First-principles data

Compound; Symmetry; Functional; Energy of formation [eV per atom]
AuPO4; C2/c; HSE06; -1.40